Calculated properties

Calculations on the aqueous cleavage of the Si-O bond of Si(OSiH3)2F-OSiH3 (a cluster model of SiO2) by HF (3 further explicit waters, etchant at 1 mol/L, an alternative to the lowest path found, associative path) with DLPNO-CCSD(T)/CBS//B3LYP-D4 plus ωB97M-V/SMD solvation (remark: this method missed its lab check) yield a largest free energy barrier at 25 °C measured from the reactants or any preceding minimum of 52.5 kJ mol⁻¹.

Calculations on H3PO4-mediated water attack that cleaves the Si–O bond of Si(CH3)(OH)2-OSiH3 (a molecular model of a low-κ organosilicate) in aqueous solution (3 further explicit waters, etchant at 1 mol/L, an alternative to the lowest path found, direct path with no adduct) with PBE0-D3(BJ)/SMD//B3LYP-D4 (remark: this method missed its lab check) yield a largest free energy barrier at 25 °C measured from the reactants or any preceding minimum of 99.6 kJ mol⁻¹.

Calculations on the reaction of the OH⁻ ion with SiH2(GeH3)-H (a cluster model of SiGe) in water that breaks the Si-H bond (3 further explicit waters, etchant at 1 mol/L, an alternative to the lowest path found, associative path) with DLPNO-CCSD(T)/CBS//B3LYP-D4 plus ωB97M-V/SMD solvation (remark: this method missed its lab check) yield a largest free energy barrier at 25 °C measured from the reactants or any preceding minimum of 92.3 kJ mol⁻¹.

With LC-ωPBE-D3(BJ)/SMD//B3LYP-D4, we obtain for the aqueous cleavage of the Si-N bond of Si(OH)3-NH2 (a cluster model of silicon nitride) by water (3 further explicit waters, in pure water, associative path) (remark: this method missed its lab check; ωB97M-V's Si-N barriers are far below those from measured etch rates) a largest free energy barrier at 25 °C measured from the reactants or any preceding minimum of 52.7 kJ mol⁻¹ and a log10 of the pseudo-first-order Eyring rate constant per bond in s⁻¹ at 25 °C in pure water of 3.6.

Calculations on the aqueous cleavage of the Si-O bond of SiF3-OSi(OH)F2 (a cluster model of SiO2) by HF with H3O⁺ (3 further explicit waters, etchant at 1 mol/L, its parts already together, an alternative to the lowest path found, associative path) with ωB97M-V/SMD//B3LYP-D4 (remark: this method missed its lab check) yield a largest free energy barrier at 25 °C measured from the reactants or any preceding minimum of 40.4 kJ mol⁻¹.

Calculations on the wet-etch step in which aqueous OH⁻ cleaves the Ge-H bond of the Ge cluster model Ge(GeH3)(OH)2-H (3 further explicit waters, etchant at 1 mol/L, associative path) with ωB97M-V/C-PCM//B3LYP-D4 (remark: this method missed its lab check; ωB97M-V's barriers for Ge and SiGe are far above those from measured etch rates) yield a largest free energy barrier at 25 °C measured from the reactants or any preceding minimum of 83.3 kJ mol⁻¹ and a log10 of the reaction rate per bond in 1/s from the Eyring equation at 25 °C with 1 M etchant of -1.8.

With LC-ωPBE-D3(BJ)/SMD//B3LYP-D4, we obtain for Ge-Sn bond breaking by OH⁻(aq) in GeSn modeled as a Ge(OH)3-SnH3 cluster (3 further explicit waters, etchant at 1 mol/L, associative path) (remark: this method missed its lab check) a largest free energy barrier at 25 °C measured from the reactants or any preceding minimum of 82.9 kJ mol⁻¹ and a log10 of the reaction rate per bond in 1/s from the Eyring equation at 25 °C with 1 M etchant of -1.7.

With DLPNO-CCSD(T)/CBS//B3LYP-D4 plus ωB97M-V/SMD solvation, we obtain for the aqueous cleavage of the Si-Si bond of Si(SiH3)(CH3)(OH)-SiH3 (a cluster model of silicon with carbon) by HF2⁻ (3 further explicit waters, etchant at 1 mol/L, associative path) (remark: this method missed its lab check) a largest free energy barrier at 25 °C measured from the reactants or any preceding minimum of 73.8 kJ mol⁻¹ and a log10 of the reaction rate per bond in 1/s from the Eyring equation at 25 °C with 1 M etchant of -0.1.

With r2SCAN-D4/SMD//B3LYP-D4, we obtain for the aqueous cleavage of the Si-O bond of Si(CH2Cl)(OH)2-OSiH3 (a cluster model of a low-k film or a silane's monolayer) by water (helped by H3PO4) (3 further explicit waters, etchant at 1 mol/L, associative path) (remark: this method missed its lab check) a largest free energy barrier at 25 °C measured from the reactants or any preceding minimum of 76.6 kJ mol⁻¹ and a log10 of the reaction rate per bond in 1/s from the Eyring equation at 25 °C with 1 M etchant of -0.6.

With LC-ωPBE-D3(BJ)/SMD//B3LYP-D4, we obtain for Si-C bond breaking by acid hydrolysis (H3O⁺, aqueous) in the Si(OSiH3)(OH)2-CH3 cluster model of a low-dielectric-constant organosilicate (3 further explicit waters, etchant at 1 mol/L, dissociative path) (remark: this method missed its lab check; probably too high, as the hydronium must stay beside the bond) a largest free energy barrier at 25 °C measured from the reactants or any preceding minimum of 179.6 kJ mol⁻¹ and a log10 of the reaction rate per bond in 1/s from the Eyring equation at 25 °C with 1 M etchant of -18.7.

Calculations on the aqueous cleavage of the Si-N bond of SiF3-N(SiH3)2 (a cluster model of silicon nitride) by NH2OH (by its O) (3 further explicit waters, etchant at 1 mol/L, an alternative to the lowest path found, associative path) with LC-ωPBE-D3(BJ)/SMD//B3LYP-D4 (remark: this method missed its lab check; ωB97M-V's Si-N barriers are far below those from measured etch rates) yield a largest free energy barrier at 25 °C measured from the reactants or any preceding minimum of 58.4 kJ mol⁻¹.

Calculations on the B-O bond-breaking step in the acid hydrolysis of borosilicate glass by aqueous H3O⁺ (cluster model B(OH)F-OSi(OH)3) (3 further explicit waters, etchant at 1 mol/L, associative path) with PBE0-D3(BJ)/SMD//B3LYP-D4 (remark: this method missed its lab check; probably too high, as the hydronium must stay beside the bond) yield a largest free energy barrier at 25 °C measured from the reactants or any preceding minimum of 56.2 kJ mol⁻¹ and a log10 of the reaction rate per bond in 1/s from the Eyring equation at 25 °C with 1 M etchant of 3.0.

Calculations on the aqueous cleavage of the Ge-Cl bond of Ge(OH)3-Cl by acid hydrolysis with H3O⁺ (3 further explicit waters, etchant at 1 mol/L, associative path) with r2SCAN-D4/SMD//B3LYP-D4 (remark: this method missed its lab check; probably too high, as the hydronium must stay beside the bond) yield a largest free energy barrier at 25 °C measured from the reactants or any preceding minimum of 69.9 kJ mol⁻¹ and a log10 of the reaction rate per bond in 1/s from the Eyring equation at 25 °C with 1 M etchant of 0.6.

Calculations on the aqueous cleavage of the Si-Si bond of Si(BH3⁻)(SiH3)(OH)-SiH3 (a cluster model of silicon with boron) by HF (3 further explicit waters, etchant at 1 mol/L, an alternative to the lowest path found, associative path) with ωB97M-V/SMD//B3LYP-D4 (remark: this method missed its lab check) yield a largest free energy barrier at 25 °C measured from the reactants or any preceding minimum of 102.3 kJ mol⁻¹.

Calculations on the aqueous cleavage of the Sb-O bond of Sb(OH)2-OSb(OH)2 (a cluster model of the native oxide of a III-V compound of Sb) by water (3 further explicit waters, in pure water, an alternative to the lowest path found, associative path) with r2SCAN-D4/SMD//B3LYP-D4 (remark: this method missed its lab check; rough, as a constrained structure stands in for a saddle) yield a largest free energy barrier at 25 °C measured from the reactants or any preceding minimum of 58.9 kJ mol⁻¹.

Calculations on Si–Si bond scission by HF2⁻ in water for the silicon model cluster SiH(SiH3)2–SiH3 (3 further explicit waters, etchant at 1 mol/L, associative path) with PBE0-D3(BJ)/SMD//B3LYP-D4 (remark: this method missed its lab check) yield a largest free energy barrier at 25 °C measured from the reactants or any preceding minimum of 121.4 kJ mol⁻¹ and a log10 of the reaction rate per bond in 1/s from the Eyring equation at 25 °C with 1 M etchant of -8.5.

Calculations on Si–Si bond rupture on H₂O attack in aqueous medium (silicon represented by the cluster SiH(SiH3)(OH)–SiH3) (3 further explicit waters, in pure water, associative path) with PBE0-D3(BJ)/SMD//B3LYP-D4 (remark: this method missed its lab check) yield a largest free energy barrier at 25 °C measured from the reactants or any preceding minimum of 100.6 kJ mol⁻¹ and a log10 of the pseudo-first-order Eyring rate constant per bond in s⁻¹ at 25 °C in pure water of -4.8.

With LC-ωPBE-D3(BJ)/SMD//B3LYP-D4, we obtain for the aqueous cleavage of the Ge-O bond of Ge(OH)3-OGe(OH)3 (a cluster model of GeO2) by NH2OH (by its O) (3 further explicit waters, etchant at 1 mol/L, associative path) (remark: this method missed its lab check) a largest free energy barrier at 25 °C measured from the reactants or any preceding minimum of 57.7 kJ mol⁻¹ and a log10 of the reaction rate per bond in 1/s from the Eyring equation at 25 °C with 1 M etchant of 2.7.

Calculations on the aqueous cleavage of the Si-O bond of SiF3-OB(OH)3⁻ (a cluster model of borosilicate glass) by F⁻ (3 further explicit waters, etchant at 1 mol/L, associative path) with r2SCAN-D4/SMD//B3LYP-D4 (remark: this method missed its lab check; continuum solvation is poor at so high a charge) yield a largest free energy barrier at 25 °C measured from the reactants or any preceding minimum of 35.1 kJ mol⁻¹ and a log10 of the reaction rate per bond in 1/s from the Eyring equation at 25 °C with 1 M etchant of 6.6.

Calculations on the aqueous cleavage of the Si-C bond of Si(CH3)2(OH)-CH3 (a cluster model of a low-k organosilicate) by HF (3 further explicit waters, etchant at 1 mol/L, dissociative path) with LC-ωPBE-D3(BJ)/SMD//B3LYP-D4 (remark: this method missed its lab check) yield a largest free energy barrier at 25 °C measured from the reactants or any preceding minimum of 157.1 kJ mol⁻¹ and a log10 of the reaction rate per bond in 1/s from the Eyring equation at 25 °C with 1 M etchant of -14.7.

With ωB97M-V/C-PCM//B3LYP-D4, we obtain for the aqueous cleavage of the Si-Si bond of SiH(OH)-SiH2 in the ring SiH(OH)(SiH2)4 (a cluster model of amorphous silicon) by HF (3 further explicit waters, etchant at 1 mol/L, associative path) (remark: this method missed its lab check) a largest free energy barrier at 25 °C measured from the reactants or any preceding minimum of 78.4 kJ mol⁻¹ and a log10 of the reaction rate per bond in 1/s from the Eyring equation at 25 °C with 1 M etchant of -0.9.

Calculations on the wet-etch step in which aqueous OH⁻ cleaves the SiC or SiCO model cluster Si(OH)F2-CH2SiH3 at the Si-C bond (3 further explicit waters, etchant at 1 mol/L, associative path) with LC-ωPBE-D3(BJ)/SMD//B3LYP-D4 (remark: this method missed its lab check) yield a largest free energy barrier at 25 °C measured from the reactants or any preceding minimum of 137.0 kJ mol⁻¹ and a log10 of the reaction rate per bond in 1/s from the Eyring equation at 25 °C with 1 M etchant of -11.2.

With ωB97M-V/C-PCM//B3LYP-D4, we obtain for Hf-N bond breaking by aqueous HF etchant on surface-oxidized Hf nitride (surface cluster model Hf(OH)3-NHHf(OH)3) (3 further explicit waters, etchant at 1 mol/L, a path on which the metal first binds the new group) (remark: this method missed its lab check; rough, as its top isn't a saddle; the metal has fewer neighbors than in many solids, so may react far more easily than its film; the metal may hold too few waters; ωB97M-V's barriers on metals are below measured ones; forms with a further bridge, which can be much lower, were left out) a largest free energy barrier at 25 °C measured from the reactants or any preceding minimum of 50.7 kJ mol⁻¹ and a log10 of the reaction rate per bond in 1/s from the Eyring equation at 25 °C with 1 M etchant of 3.9.

With PBE0-D3(BJ)/SMD//B3LYP-D4, we obtain for the HF2⁻-induced splitting of the Si–Si linkage in SiH(SiH3)2-SiH3 (a molecular model of silicon) in water with NH4⁺ present (3 further explicit waters, etchant at 1 mol/L, its parts already together, associative path) (remark: this method missed its lab check) a largest free energy barrier at 25 °C measured from the reactants or any preceding minimum of 127.6 kJ mol⁻¹ and a log10(k_Eyring/s⁻¹) per bond at 25 °C with 1 mol/L pre-associated etchant of -9.6.